First-principles data

r2SCAN predicts that monoclinic AsPSb2Si2Zn2 (C2, #5) (remark: doubtful: it includes the strain energy of another functional's geometry) has an energy of mixing from Zn2Si2PAs3 and Zn2Si2PSb3 in the C2 structure of 32.35 meV/atom.